First-principles data

| Crystal | Space group | Case | Functional | Remark | Result |
|---|---|---|---|---|---|
| monoclinic HfO₂ | - | Cuᵢ–Ba_Hf, charge 0, spin 1/2, about C1 symmetry, nucleus: Hf with 7 O at 2.06 to 2.22 Å and 1 Cu at 2.55 Å, 2.55 Å from the atom with the most spin | PBEsol on HSE06 geometries | - | Voronoi atomic spin population ρ -0.004 electrons |
| clean RuAl(110) | - | ordered monolayer of the phosphonic acid C6H7O3P (R-PO(OH)2 → RPO3H* + ½ H2, R = phenyl), 3.19 molecules per nm², 2 per cell | rev-vdW-DF2 | this kind of calculation missed its lab check; r2SCAN+rVV10's magnetism here may be an artefact; a ring has leant over, and binds through its carbons | height of the monolayer's topmost atom above that of the uncoated surface, excluding hydrogen atoms 5.1 Å |
| Mo | #229 | randomly distributed Mn_Mo substitutional defects, 3.0 per 100 lattice sites, begun with parallel moments | LDA on PBEsol geometries | - | density of states at the Fermi level 0.64 states/(eV atom) |
| monoclinic ZrO₂ | - | Sc_Zr center, net spin 1 μB at charge 0 and 0 μB at charge -1 | HSE06 hybrid DFT | the same atoms are lower as another defect; such values missed their lab check | effective phonon frequency ħΩ for charge state 0 in the 0/-1 configuration coordinate diagram 35 meV; reorganization energy in charge state -1, from the optimized geometry of charge state 0 1.29 eV; Huang–Rhys factor in charge state -1, starting from the geometry of charge state 0 29; effective phonon frequency ħΩ for charge state -1 in the 0/-1 configuration coordinate diagram 39 meV; FWHM at 0 K of the luminescence from electron capture by a centre of charge 0 0.59 eV |
| In vacancy near the heterointerface of In₀.₅Ga₀.₅As grown pseudomorphically on InP(001) | - | 0.8 Å into the InP from interface 1, at a site bonded to 2 As + 2 P | HSE06 hybrid DFT | one site in one model; one charge is only metastable; the defect moves or rebonds away from this site; not converged with the cell's size; this method missed its lab check | thermodynamic charge-state transition energy (+3/+1) from the valence band top of In₀.₅Ga₀.₅As -0.07 eV; EC − Et (+3/+1, In₀.₅Ga₀.₅As) 0.58 eV; thermodynamic charge-state transition energy (+3/+1) from the valence band top of InP 0.39 eV; EC − Et (+3/+1, InP) 0.93 eV; thermodynamic charge-state transition energy (+2/+1) from the valence band top of In₀.₅Ga₀.₅As -0.35 eV; EC − Et (+2/+1, In₀.₅Ga₀.₅As) 0.87 eV |
| amorphous In-Ga-Zn-O (In:Ga:Zn = 4:1:1) | - | In atom (with a share of the trapped electrons; neighbours O at 2.06, 2.15 and 2.15 Å; nearest metal In at 2.74 Å; 4.9 Å from the defect) at interstitial H (charge -1; as a hydroxyl; nearest metals Zn at 2.5 Å, In at 2.5 Å, In at 2.7 Å, In at 2.8 Å and In at 3.0 Å) | LAK ΔSCF on r2SCAN geometries | not checked against measurements; a learned potential made the glass; metals trap two of the electrons, and in HSE06 such forms are almost never as stable as charge +1; includes a lasting rearrangement of the glass; without the cell's charged background, about 0.2 eV higher per unit of positive charge | In 3d core-level shift (CLS) from the mean In binding energy in the pristine film -0.06 eV |
| amorphous In2O3 | - | In atom (bonded to 6 O at 2.13 to 2.23 Å) (the lower in coupling of 2 such), defect-free, quenched sample 6 | HSE06 on r2SCAN geometries | such values missed their lab check, which had only other elements; a learned potential made the glass | ¹¹⁵In nuclear quadrupole coupling constant (C_Q) 153 MHz |
| N vacancy near the interface of SiO2 on Si3N4 (model 2) | - | 0.4 Å into the amorphous SiO2 from interface 2, at a site bonded to 3 Si | TASK | one site in one model; includes a wider rearrangement of the stack; the defect moves or rebonds away from this site; the same calculation in HSE06 missed its lab check | U_eff = E(q+1) + E(q−1) − 2E(q) at q = 0 -1.10 eV |
| Si(100) 2×1 with both atoms of every dimer bearing one Br, and F in place of 0.8 Br per nm² | - | removal of one surface atom as SiF(g), 1.18 nm² cell | rev-vdW-DF2//r2SCAN+rVV10 | not checked against measurements; an upper bound | minimum removal energy over the sites sampled, any ligands coming from the surface 5.64 eV |
| amorphous In-Ga oxide (In:Ga = 1:5) | - | Ga atom (bonded to 4 O; 3.17 Å from the defect) at an O vacancy (charge 0; the missing O was bonded to 3 Ga; nearest metals Ga at 1.4 Å, Ga at 1.6 Å, Ga at 2.8 Å, Ga at 3.2 Å and Ga at 3.4 Å) | r2SCAN meta-GGA | not checked against measurements; a learned potential made the glass; with the core hole its sign may differ | initial-state Ga 1s binding energy relative to the average for gallium in the defect-free film -0.29 eV; initial-state Ga 1s core-level shift (CLS) from the same atom's binding energy in the pristine structure -0.10 eV |
| near-interface C_O plus H in an a-HfO₂/a-In₂O₃ stack | - | 2.3 Å into the amorphous In2O3 from interface 1 | HSE06 hybrid DFT | one site in one model; one charge is only metastable; the glass itself may hold the carrier; the passivant doesn't stay bonded at the defect; a nearby site is lower; a lower state of another sort isn't counted; includes a wider rearrangement of the stack; an unsure charge correction; its depth differs with its charge; this method missed its lab check | thermodynamic charge-state transition energy (+7/+5) measured from the valence band top of amorphous In₂O₃ 2.99 eV |
| 4H-SiC | - | Va_Si–As_Si, on the hexagonal site of Si and the quasi-cubic site of Si, net spin 2 μB at charge +1 and 3 μB at charge 0, in a metastable form at charge +1 | HSE06 + one-dimensional multiphonon theory | the same atoms are lower as another defect; may be a broken-symmetry spin state; the spin is unsure; such values missed their lab check badly, and real capture can be far faster | σp (direct multiphonon, 300 K, q = 0) 6.4e-17 cm²; σp (direct multiphonon, 150 K, q = 0) 6.2e-17 cm²; σp (direct multiphonon, 450 K, q = 0) 8.2e-17 cm²; hole trapping coefficient at 300 K via direct multiphonon emission, trap charge state 0 prior to capture 5.8e-10 cm³/s; thermal activation energy of σp near 300 K, hole capture by the defect in charge state 0 0.01 eV |
| single Si vacancy at the Si-terminated C11b-MoSi₂(001) surface | - | ideal cut, lowest-energy termination | RPBE | the same calculation in r2SCAN missed its lab check on pure metals' adatoms; this ideal face wouldn't be stable in equilibrium | migration energy barrier 1.07 eV |
| Sc₂O₃ in the amorphous state | - | one N2 molecule, at one cell's lowest site, centred 1.29 Å from the nearest atom of the undisturbed glass, closest contact N to Sc 2.36 Å | r2SCAN on r2SCAN+rVV10 geometries | not checked against measurements; a learned potential made the glass; bonds of the glass change; for the intact gas, which may also react with the glass | insertion energy (from the gas phase, negative when bound) 2.17 eV |
| gas-phase dissociative electron attachment e⁻ + Al(NEtMe)2 → Al(NEtMe) + NEtMe⁻ | - | - | CCSD(T)//ωB97X-D3(BJ) | not checked against measurements | reaction threshold energy from thermochemistry at 0 K 1.40 eV |
| Si-centred dangling bond with O₂Si back-bonds near the interface of SiO₂ grown on Si(110) | - | 1.4 Å into the amorphous SiO2 from interface 1, total charge 0, reaction: Si-H + HCl → Si-Cl + H2 | RPBE | one path at one site in one model; the products have a lower arrangement; not checked against measurements | ΔE of the final state (reference: passivated site alone at q = 0 and free HCl) 0.84 eV |
| antiferrodistortive SrTiO₃ | - | Au_Ti center, charge -3 | r2SCAN meta-GGA | such values missed their lab check, which had only other elements | ΔEB(Sr 3d) relative to the perfect crystal (initial state, mean of 2 atoms 2.9 Å from the defect centre) -0.18 eV; ΔEB(Ti 2p) relative to the perfect crystal (initial state, mean of 2 atoms 3.3 Å from the defect centre) -0.33 eV; ΔEB(Sr 3d) relative to the perfect crystal (initial state, mean of 3 atoms 3.5 Å from the defect centre) -0.18 eV; ΔEB(Ti 2p) relative to the perfect crystal (initial state, mean of 2 atoms 4.0 Å from the defect centre) -0.70 eV; ΔEB(Ti 2p) relative to the perfect crystal (initial state, mean of 2 atoms 4.6 Å from the defect centre) -0.71 eV |
| zircon-type ZrSiO₄ | - | Va_O center, net spin 1 μB at charge -1 and 0 μB at charge -2, in a metastable form at charge -1 | HSE06 hybrid DFT | the spin is unsure; a lower electronic state was found; such energies were too low in their lab check | vertical absorption energy for exciting an electron from the defect at charge -2 to the conduction band 1.52 eV; Eem^vert (h⁺ capture, initial q = -2) 4.94 eV |
| β-Si3N4(0001) with 6.0 NH2 and 6.0 NH per nm² | - | etch step (*N)2(*NH)SiBr + H2O(g) → (*N)2(*NH)Si(OH) + HBr(g) (H2O replacing Br), 1.50 nm² cell | transition-state theory on HSE06-D3(BJ)//r2SCAN+rVV10 with a CCSD(T) cluster correction | r2SCAN+rVV10 missed its lab check on barriers; the saddle may be that of another motion | log10(r/s⁻¹) for barrier crossing per vacant site from the gas at 1 Torr and 25 °C -19.6; log10(r/s⁻¹) for barrier crossing per vacant site from the gas at 1 Torr and 250 °C -9.7; log10(r/s⁻¹) for barrier crossing per vacant site from the gas at 1 Torr and 600 °C -4.2; log10 of the rate constant in s⁻¹ for passage from the adsorbed state through the TS at 25 °C -15.8; log10 of the rate constant in s⁻¹ for passage from the adsorbed state through the TS at 250 °C -3.0; log10 of the rate constant in s⁻¹ for passage from the adsorbed state through the TS at 600 °C 3.9 |
| gas-phase reaction YCl₃ + HI → YCl₂I + HCl | - | - | ωB97X-D3(BJ) | - | Y–Cl interatomic distance for the bond that reacts in the first reactant 2.43 Å; Mayer bond order of the first reactant's reacting yttrium–chlorine bond 1.02; Hirshfeld atomic charge on yttrium in reactant 1 0.87 e; d(H–I) of the reacting bond in the second reactant 1.61 Å; Mayer bond order in reactant 2 of the H–I bond involved in the reaction 0.99 |
| α-quartz SiO₂(0001) with a geminal silanol coverage of 9.7 nm⁻² after HCl addition at 5.6 nm⁻² | - | one impact of a neutral 25 eV Ar atom, incident along the normal, on a line that passes 1.41 Å from Cl 2.6 Å above the top and 1.92 Å from H 2.7 Å above the top, slab at 0 K | r2SCAN molecular dynamics | the total energy wasn't well conserved; one trajectory, not a mean | kinetic energy of the remaining atoms at the end of the simulation (539 fs) 3.23 eV; increase in potential energy at the end of the 539 fs run 4.10 eV; energy dissipated by the damping representing the surrounding solid by the end of the 539 fs run 16.61 eV |
| TeO₂ in the amorphous state | - | reaction Te-O + H2O → Te-OH + H-O of one molecule with one Te-O bond, at one 2.13 Å bond picked as typical, with the attacked Te bonded to 4 O, and the leaving O to 2 Te at an angle of 132° to the bond | r2SCAN+rVV10 | a learned potential made the glass | zero-point energy correction to the transition-state energy relative to the free gas and the empty glass 0.01 eV |
| an extra Ni atom in amorphous LaAlO3 | - | charge +2, Fermi level at mid-gap, mean over cells' lowest sites | PBEsol on r2SCAN geometries | not checked against measurements; a learned potential made the glass; this method may prefer other sites | solution energy referenced to bulk Ni 1.62 eV; E_sol vs. isolated Ni atom -3.84 eV |
| amorphous InZnO_x (In/Zn = 5/1) | - | O atom (bonded to 2 In and 1 Zn; to 3 In and 1 Zn without the defect; 3.69 Å from the defect) at interstitial H (charge -1; as a hydroxyl; nearest metals Zn at 2.4 Å, Zn at 2.4 Å, Zn at 2.5 Å, In at 2.5 Å and In at 3.1 Å) | r2SCAN meta-GGA | such values missed their lab check; a learned potential made the glass; metals trap two of the electrons, and in HSE06 such forms are almost never as stable as charge +1; includes a lasting rearrangement of the glass | C_Q (e²qQ/h) of ¹⁷O -5.22 MHz; η (EFG) 0.87 |
| pristine tungsten (110) substrate | - | N atom (in CH3N; bonded to C, and to 3 W of the surface) of the adsorbed product of the step NMe2* → NMe* + CH3* (earlier: NMe2 is adsorbed alone), coverage 0.88 per nm² | r2SCAN on r2SCAN+rVV10 geometries | the product may have lower forms | N Bader charge (ground state) -1.39 e; atoms-in-molecules (AIM) charge on N with the core vacancy present and its charge counted -1.28 e; core-hole-induced increase in the adsorbate's Bader electron count (overestimates CT) 0.72 |
| wurtzite GaN | #186 | Sc_Ga–Be_Ga, charge 0, Cs symmetry, local vibrational mode: the 3rd highest of 5, in a phonon gap | HSE06 at r2SCAN's lattice | its lab check passed, but had no case like this | harmonic vibrational frequency 459 cm⁻¹ |
| SiH₂/Ir(100) adsorption system | - | - | rev-vdW-DF2 | - | net adsorbate charge (Bader partitioning of the electron density) 0.74 e; ΔΦ (after minus before adsorption) at one adsorbate per 1.19 nm² -0.15 eV; ω_max of the adsorbate (harmonic) 2120 cm⁻¹ |
| Mo2C | Pbcn | Os on Mo's site, rich limits set by the pure elements or spontaneous vacancies, ignoring other compounds | PBEsol on r2SCAN geometries | not checked against measurements | heat of solution of bulk osmium at the Mo-rich limit 1.19 eV; heat of solution of bulk osmium at the C-rich limit 0.89 eV |
| 2H-AlN | - | Zn_Al–Mg_Al, charge -1, spin 1/2, about Cs symmetry, nucleus: Zn with 4 N at 1.97 to 2.11 Å, part of the defect, 2.11 Å from the atom with the most spin | DD-PBE0 on HSE06 geometries | the isotropic part lacks core polarization | ⁶⁷Zn Fermi contact parameter a -46.5 MHz; ⁶⁷Zn anisotropic hyperfine constant b (A∥ = a + 2b) 8.87 MHz |
| Al(C₂H₅)₂Cl* → Al(C₂H₅)₂* + Cl* on θ-CuAl₂(101) (Al/Cu-terminated) | - | - | harmonic transition-state theory on r2SCAN+rVV10//rev-vdW-DF2 | the same calculation in rev-vdW-DF2 missed its lab check on barriers | log10(kf/s⁻¹) at 200 °C 11.5; log10(kf/s⁻¹) at 300 °C 11.7; log10(kf/s⁻¹) at 400 °C 11.8; log10 kb (s⁻¹ per site, unit coverages) at 300 °C 12.3; log10 of the reactive sticking coefficient at 300 °C 0.0 |
| amorphous Ga2O3 | - | Ga atom (bonded to 5 O; 2.14 Å from the defect) at an O vacancy (charge +2; the missing O was bonded to 3 Ga; nearest metals Ga at 1.8 Å, Ga at 2.1 Å, Ga at 2.4 Å, Ga at 2.8 Å and Ga at 3.3 Å) | r2SCAN meta-GGA | not checked against measurements; a learned potential made the glass; the structure isn't a minimum in HSE06; includes a lasting rearrangement of the glass; without the cell's charged background, about 0.2 eV higher per unit of positive charge; with the core hole its sign may differ | initial-state Ga 1s binding energy relative to the average for gallium in the defect-free film 0.15 eV; initial-state Ga 1s core-level shift (CLS) from the same atom's binding energy in the pristine structure 0.12 eV |
| amorphous In-Ga-Zn-O (In:Ga:Zn = 5:1:3) | - | O atom (bonded to 3 In and 1 Zn; 3.19 Å from the defect) at an O vacancy with one H 3.7 Å away (charge +1; as H on metal; the missing O was bonded to 3 In and 1 Zn; the metals nearest to the vacant site are Zn at 1.6 Å, In at 2.1 Å, In at 2.6 Å, Zn at 3.0 Å and In at 3.0 Å) | LAK on r2SCAN geometries | such values missed their lab check; a learned potential made the glass | C_Q (e²qQ/h) of ¹⁷O 1.76 MHz |